| Crystal | Case | Functional | Remark | Bader charge of the reacting F atom at the transition state [e] |
|---|---|---|---|---|
| Ru(10-10) with 1.1 F/nm² on the terrace | etch step *RuF4 + *F → RuF5(g) (the Ru is an adatom, and takes F from the terrace), 0.92 nm² surface cell | r2SCAN+rVV10 | its electronic state is in doubt; other bonds change too; r2SCAN+rVV10's magnetism here may be an artefact | -0.62 |